crystal; system; method; remark; result
otherwise H-passivated Si(110) surface; "reaction SnH3* → SnH* + H2(g) (elimination from an adsorbed fragment; the group's H leaves with one of its own H atoms) at two bonded surface atoms (Si-SnH3 and Si-H), 1.25 nm² cell"; r2SCAN+rVV10; the surface rearranged as it relaxed; "d(H–H) at the TS (bond formed) 1.15 angstrom; transition-state interatomic distance of the Sn–H bond broken in the reaction, smaller of two values 1.87 angstrom; TS bond length of the longer of the two Sn–H bonds that are cleaved 1.97 angstrom; ν_i(TS), lower bound 1110 cm-1"
H-terminated GaP(001)-(2×2); "reaction PH3(g) + H* → PH2* + H2(g) (exchange with a surface group; the molecule's H atom bonds to the surface group's H atom, and the rest of the molecule stays on the surface) at a surface P atom, one H on each dimer, 1.18 nm² cell"; r2SCAN+rVV10; -; "d(H–H) at the TS (bond formed) 0.98 angstrom; transition-state interatomic distance of the P–H bond broken in the reaction, smaller of two values 1.80 angstrom; TS bond length of the longer of the two P–H bonds that are cleaved 1.81 angstrom; ν_i(TS), lower bound 1020 cm-1"
H-covered Si(001)-2×1, with its top three layers of Ge; reaction H* + H* → H2(g) (recombinative desorption) at the two atoms of one dimer (Ge-H and Ge-H), 2.36 nm² cell; r2SCAN+rVV10; "other bonds change too; the surface rearranged as it relaxed"; "d(H–H) at the TS (bond formed) 1.07 angstrom; transition-state interatomic distance of the Ge–H bond broken in the reaction, smaller of two values 1.72 angstrom; TS bond length of the longer of the two Ge–H bonds that are cleaved 2.00 angstrom; ν_i(TS), lower bound 1219 cm-1"
β-Si3N4(0001) with mixed NH2 (6.0 per nm²) and NH (6.0 per nm²) termination; "reaction N-SiH2Cl* + H → N-SiHCl* + H2 (hydrogen abstraction by a radical; following N-H* + SiH2Cl2 → N-SiH2Cl* + HCl; the grafted Si is bonded to one NH of the surface), 1.50 nm² cell"; r2SCAN+rVV10; -; "d(H–H) at the TS (bond formed) 1.41 angstrom; d(Si–H) at the TS (bond cleaved) 1.53 angstrom; ν_i(TS), lower bound 279 cm-1"
otherwise clean GaAs(001)-β2(2×4); reaction H* + H* → H2(g) (recombinative desorption) at a threefold atom at the trench's edge and the dimer atom that it bears (Ga-H and As-H), 2.55 nm² cell; r2SCAN+rVV10; -; "d(H–H) at the TS (bond formed) 1.20 angstrom; d(Ga–H) at the TS (bond cleaved) 1.69 angstrom; d(As–H) at the TS (bond cleaved) 1.80 angstrom; ν_i(TS), lower bound 1204 cm-1"
otherwise clean Ge (001)-2×1 surface with +1.5% in-plane lattice strain; reaction H* + H* → H2(g) (recombinative desorption) at the two atoms of one dimer (Ge-H and Ge-H), 2.64 nm² cell; r2SCAN+rVV10; -; "d(H–H) at the TS (bond formed) 1.01 angstrom; transition-state interatomic distance of the Ge–H bond broken in the reaction, smaller of two values 1.78 angstrom; TS bond length of the longer of the two Ge–H bonds that are cleaved 1.89 angstrom; ν_i(TS), lower bound 1086 cm-1"
Si(001)-2×1 surface with a single subsurface Ga atom beneath the reactive site, otherwise clean; reaction H* + H* → H2(g) (recombinative desorption) at the two atoms of one dimer (Si-H and Si-H), 2.36 nm² cell; r2SCAN+rVV10; -; "d(H–H) at the TS (bond formed) 0.98 angstrom; transition-state interatomic distance of the Si–H bond broken in the reaction, smaller of two values 1.67 angstrom; TS bond length of the longer of the two Si–H bonds that are cleaved 2.06 angstrom; ν_i(TS), lower bound 898 cm-1"
methylated amorphous SiO2 (a model of SiOCH), with 2.8 Si-CH3 and 1.4 OH per nm²; reaction O-H* + Ge2H6 → O-GeH2(GeH3)* + H2, 1.45 nm² cell; r2SCAN+rVV10; "one patch of a glass that a learned potential made; the slab may have a lower form"; "H-H separation at the saddle point (bond formed in the reaction) 1.03 angstrom; d_TS(Ge–O) of the bond formed in the reaction 2.11 angstrom; d_TS(O–H) of the bond cleaved in the reaction 1.19 angstrom; d_TS(Ge–H) of the bond cleaved in the reaction 1.86 angstrom; lower bound on the imaginary frequency along the reaction coordinate at the transition state 1284 cm-1; zero-point correction to the TS energy referenced to the separated reactants -0.09 eV"
otherwise hydrogen-covered (000-1) face of 4H-SiC with bilayer steps; "reaction CH3* + H* → CH2* + H2(g) (elimination from an adsorbed fragment; the group's H leaves with the other site's H, and its C atom bonds to that site) at two neighbouring atoms of a step's edge (Si-CH3 and Si-H), 2.62 nm² cell"; r2SCAN+rVV10; -; "d(H–H) at the TS (bond formed) 0.82 angstrom; transition-state interatomic distance of the C–Si bond made in the reaction 2.97 angstrom; d(C–H) at the TS (bond cleaved) 2.18 angstrom; d(Si–H) at the TS (bond cleaved) 2.11 angstrom; ν_i(TS), lower bound 700 cm-1"
otherwise bare GaN(10-10); reaction H* + H* → H2(g) (recombinative desorption) at two bonded surface atoms (Ga-H and N-H), 1.32 nm² cell; r2SCAN+rVV10; -; "d(H–H) at the TS (bond formed) 0.94 angstrom; d(Ga–H) at the TS (bond cleaved) 1.88 angstrom; d(N–H) at the TS (bond cleaved) 1.55 angstrom; ν_i(TS), lower bound 1194 cm-1"
amorphous Si2N2O (1.7 NH2/nm², 3.4 OH/nm², 3.4 NH/nm²); reaction O-H* + PH2(tBu) → O-PH(tBu)* + H2 (PH2(tBu) = (tert-butyl)phosphine), 1.18 nm² cell; r2SCAN+rVV10; "one patch of a glass that a learned potential made; the slab has a lower form"; "H-H separation at the saddle point (bond formed in the reaction) 1.27 angstrom; d_TS(P–O) of the bond formed in the reaction 1.88 angstrom; d_TS(O–H) of the bond cleaved in the reaction 1.07 angstrom; d_TS(P–H) of the bond cleaved in the reaction 1.85 angstrom; lower bound on the imaginary frequency along the reaction coordinate at the transition state 815 cm-1"
Si0.75Ge0.25(001)-(2×1) at the Si in-plane lattice parameter (ε = −1.0%), otherwise clean; reaction H* + H* → H2(g) (recombinative desorption) at the two atoms of one dimer (Si-H and Si-H), 2.36 nm² cell; r2SCAN+rVV10; one random arrangement of the alloy; "d(H–H) at the TS (bond formed) 0.99 angstrom; transition-state interatomic distance of the Si–H bond broken in the reaction, smaller of two values 1.66 angstrom; TS bond length of the longer of the two Si–H bonds that are cleaved 2.04 angstrom; ν_i(TS), lower bound 917 cm-1"
H-covered GaN(0001), with one Mg atom in the nearest like top site that isn't bonded to the site; reaction H* + H* → H2(g) (recombinative desorption) at two neighbouring top atoms (Ga-H and Ga-H), H on three top atoms in four, 1.05 nm² cell; r2SCAN+rVV10; "other bonds change too; the saddle covers only a later part of the step; the surface rearranged as it relaxed"; "d(H–H) at the TS (bond formed) 1.89 angstrom; transition-state interatomic distance of the Ga–H bond broken in the reaction, smaller of two values 1.60 angstrom; TS bond length of the longer of the two Ga–H bonds that are cleaved 3.07 angstrom; ν_i(TS), lower bound 480 cm-1"